First-principles data

Compound  Case  Functional  Remark  log10 of the fractional coverage of physisorbed or chemisorbed intact molecules in equilibrium with the gas at 250 °C, not counting reactions
a-SiO2 with an OH site density of 4.1 sites/nm²  (cyclopentadienyl)indium adsorbed on a full inhibitor layer of (dimethylamino)trimethylsilane (bound by SiMe3(NMe2) + H* → SiC3H9* + C2H7N; 2.8 per nm²), 1.45 nm² slab cell, gas phase at 10 Pa  transition-state theory on rev-vdW-DF2//r2SCAN+rVV10  not checked against measurements; one patch of a glass that a learned potential made; the slab has a lower form; with estimated vibrations  -9.3